DFT results

Task: estimate the r2SCAN+U result for BaSr2CrF8 (P-1).
Answer: stiffness matrix element C24 -10.6 GPa, stiffness matrix element C25 0.3 GPa, stiffness matrix element C26 0.7 GPa, stiffness matrix element C34 -2.2 GPa, stiffness matrix element C35 1.0 GPa and stiffness matrix element C36 0.6 GPa

Task: estimate the r²SCAN result for Ag1 O6 Pt1 Te1 (C2/c).
Answer: stiffness matrix element C46 -1.1 GPa

Q: What does r²SCAN give for Ca₂ZnPtO₆ (calcium zinc platinum oxide) (P2₁/c)?
A: The stiffness matrix element C11 is 204 GPa, the stiffness matrix element C12 is 111 GPa, the stiffness matrix element C13 is 117 GPa, the stiffness matrix element C22 is 216 GPa, the stiffness matrix element C23 is 126 GPa and the stiffness matrix element C33 is 216 GPa.

Q: What does r²SCAN give for AgZrSnS₄ (silver zirconium tin sulfide) (Imma)?
A: The stiffness matrix element C11 is 104 GPa, the stiffness matrix element C12 is 37.5 GPa, the stiffness matrix element C13 is 51.7 GPa, the stiffness matrix element C22 is 89.4 GPa, the stiffness matrix element C23 is 65.4 GPa and the stiffness matrix element C33 is 99.4 GPa.

Q: What does r2SCAN+rVV10 give for Lu₂MnSe₄ (lutetium manganese selenide) (Fd3̄m)?
A: The stiffness matrix element C11 is 83.1 GPa, the stiffness matrix element C12 is 52.7 GPa and the stiffness matrix element C44 is 28.9 GPa.

Task: estimate the r²SCAN result for Tutton salt K₂Cu(SeO₄)₂·6H₂O.
Answer: stiffness matrix element C46 -0.3 GPa

Task: estimate the r²SCAN result for intermetallic SrIrIn₂ (Cmcm).
Answer: stiffness matrix element C44 32.3 GPa, stiffness matrix element C55 58.8 GPa and stiffness matrix element C66 28.9 GPa

Q: What does r2SCAN+rVV10 give for PdAl₂Cl₈ (palladium aluminum chloride) (P2₁/c)?
A: The stiffness matrix element C44 is 5.1 GPa, the stiffness matrix element C55 is 7.3 GPa, the stiffness matrix element C66 is 9.7 GPa, the stiffness matrix element C15 is 0.4 GPa, the stiffness matrix element C25 is 1.6 GPa and the stiffness matrix element C35 is 2.3 GPa.

Task: estimate the r²SCAN result for Y2PdAgGa4 (Amm2).
Answer: stiffness matrix element C11 158 GPa, stiffness matrix element C12 77.0 GPa, stiffness matrix element C13 47.9 GPa, stiffness matrix element C22 176 GPa, stiffness matrix element C23 54.0 GPa and stiffness matrix element C33 186 GPa

Task: estimate the r2SCAN+U result for InTaVO6 (C2/c).
Answer: stiffness matrix element C11 363 GPa, stiffness matrix element C12 154 GPa, stiffness matrix element C13 122 GPa, stiffness matrix element C22 322 GPa, stiffness matrix element C23 118 GPa and stiffness matrix element C33 217 GPa

Task: estimate the r2SCAN+rVV10 result for BaRuGe (P4/nmm).
Answer: stiffness matrix element C11 132 GPa, stiffness matrix element C12 42.0 GPa, stiffness matrix element C13 16.4 GPa, stiffness matrix element C33 16.9 GPa, stiffness matrix element C44 8.6 GPa and stiffness matrix element C66 61.4 GPa

Task: estimate the r²SCAN result for Zr₂ZnAs (zirconium zinc arsenide) (P2₁/m).
Answer: stiffness matrix element C44 128 GPa, stiffness matrix element C55 71.9 GPa, stiffness matrix element C66 68.0 GPa, stiffness matrix element C15 18.6 GPa, stiffness matrix element C25 -11.2 GPa and stiffness matrix element C35 3.2 GPa